Simulation summary

| crystal | symmetry | case | experimental value | method | computed E_gap [eV] |
|---|---|---|---|---|---|
| ordered ZnSe0.5S0.5 | P3m1, No. 156 | 2 + 2 superlattice | - | HSE06@PBE | 2.5 |
| Al2NiMn | P4/mmm, No. 123 | - | - | LAK | 0.0 |
| Co4ZrMg | F-43m, No. 216 | - | - | HISS | 0.0 |
| Sc4CuAuZnAl | P3m1 | 3 + 3 superlattice | - | HSE06 | 0.0 |
| InPtBaGe2 | I4mm, No. 107 | - | - | rMGGAC | 0.0 |
| ordered ZrCuSi0.5Ge0.5P | P21/m, No. 11 | 2 + 2 superlattice | - | MS0 | 0.0 |
| SrMgO4 | C2 | - | - | DD-r2SCANH | 6.5 |
| ordered Mg0.5Zn0.5O | P4/mmm, No. 123 | 1 + 1 superlattice | Mg0.5Zn0.5O (alloy): band gap = 4.5 eV (film, metastable solid solution) | PBEsol0 | 4.2 |
| ordered Ba0.5Sr0.5Mg0.5Zn0.5Si | Pmm2, No. 25 | 1 + 1 superlattice | - | HSE06 | 0.0 |
| Mg2Ga2S5 | - | sheet | - | HSE06+D3 | 2.6 |
| SnTiS4 | P-4m2, No. 115 | 2 + 2 superlattice | - | TPSSh | 1.0 |
| InCuTb2C | P4/mmm, No. 123 | - | - | HSE06 | 0.0 |